Simulation summary

compound; symmetry; system; functional; remark; result
surface reaction Al(CH3)2Cl(ad) → Al(CH3)Cl(ad) + CH3(ad) on Al-terminated RuAl(100) after deposition of 14.9 Al atoms/nm²; -; 1.07 nm² surface supercell; harmonic transition-state theory on rev-vdW-DF2; "this method missed its lab check on clean surfaces' barriers; the barrier may be too high, as the path starts above the reactants' lowest state; the layer is metastable; no saddle was found on the path; may be too fast, as any rise to the separated fragments isn't counted"; "base-10 logarithm of the forward reaction rate constant in s⁻¹ at 200 °C 9.6; base-10 logarithm of the forward reaction rate constant in s⁻¹ at 300 °C 10.3; base-10 logarithm of the forward reaction rate constant in s⁻¹ at 400 °C 10.7; log10 of the reactive uptake coefficient per gas-surface collision at T = 300 °C 0.0"
distorted form of the adsorbate-free c-TaN(100) surface; -; "surface Ta atom (bonded to 5 N, and to N of the adsorbate; 0.6 Å below the adsorbate-free surface's top heavy atom; one of 2 alike) beside intact adsorbed SiH2(NHtBu)2, areal coverage of 0.65 per square nanometer"; PBEsol ΔSCF on r2SCAN+rVV10 geometries; "its lab check passed, but had no case like this; the thin slab distorts; the surface is metastable, as it has a lower form; the slab is probably too thin, so it may be 0.4 eV off"; ΔBE(Ta 4f7/2) vs. the substrate peak -0.27 eV
monoclinic ZrO2; P2_1/c; Si(Zr)–Si(Zr), lowest-energy configuration for each charge state; DD-r2SCAN; "the supercell may bias an open shell's anisotropy; not checked against measurements"; "lowest principal value of the elastic dipole tensor for q = +1, E_F = E_VBM (positive = expansive) -26.8 eV; second-largest principal value of the elastic dipole tensor P_ij at q = +1 with the Fermi level at the valence band edge (positive sign for expansion) -8.6 eV; largest elastic dipole eigenvalue at charge +1, Fermi energy at the valence-band maximum (positive if the lattice expands) 0.8 eV"
Zn-Zr co-doped h-BN-like AlN (8.33% Zn, 8.33% Zr of cation sites), constrained to be planar; -; lattice-matched in plane to wurtzite (0001), biaxially strained by -3%, one SQS supercell (Al40Zn4Zr4N48); r2SCAN+rVV10; not checked against measurements; "lattice parameter a 3.070 Å; c 4.807 Å"